At the r2SCAN+rVV10 with HSE06 band edges level, the ZrN(100)–monolayer PdSe2 interface (remark: the sheet didn't stay whole; this method failed a lab check: a barrier's change between two contacts, against spectra) shows an E_c − E_F at the interface of 1.009 eV and an E_F − E_v at the interface of 1.236 eV.
At the r2SCAN+rVV10 with HSE06 band edges level, La(001) on Ta2O5(100) shows an E_c − E_F at the interface of 0.39 eV.
According to r2SCAN with HSE06 band edges, the interface between CoSi2 and Si(111), with segregated Y (remark: this method failed its lab check) has an E_c − E_F at the interface of 0.57 eV and an E_F − E_v at the interface of 0.55 eV.
At the r²SCAN level, Cl as an interstitial at the interface of NiSi2(001) on Si(001) (1.69×10¹⁴ per cm²) (remark: another sort of site lies lower; a lone dopant may differ; an idealized interface; this method failed its lab check) shows a Schottky barrier height for electrons, φ_Bn of 0.46 eV and a barrier height for hole injection from the contact of 0.32 eV.